Simulation summary

Crystal	Space group	Method	Formation energy per atom [eV atom⁻¹]
BN<sub>5</sub>Si<sub>2</sub>Zn<sub>2</sub>	P2<sub>1</sub>, no. 4	r²SCAN	-0.90
BS<sub>2</sub>Ta<sub>2</sub>	P-3m1, no. 164	r²SCAN	-1.06
Na2AcCmPo4	R-3m	r²SCAN	-1.32
BOsW	Pnma, no. 62	GGA-PBE	-0.21
GeMnTa	P-62m, no. 189	GGA-PBE	-0.29
AgI3	R-3m	r2SCAN+rVV10	-0.10
BaN<sub>5</sub>PTh<sub>2</sub>	I4/mcm, no. 140	r²SCAN	-1.50
Bi<sub>2</sub>Br<sub>2</sub>OsSb<sub>2</sub>	I4/m, no. 87	GGA-PBE	-0.23
B<sub>3</sub>P<sub>5</sub>W	P6<sub>3</sub>mc, no. 186	r²SCAN	-0.43
Mg2Be2TiN4	R-3m	r²SCAN	-1.37
Ca2CrN3	P-1	GGA-PBE	-0.99
Ti3In	Pm-3n	r²SCAN	-0.18